Zr2Ta3Al in R-3c was studied in anisotropic Eliashberg theory in r2SCAN, where its anisotropic Eliashberg T<sub>c</sub> (r2SCAN) equals 5.6 K.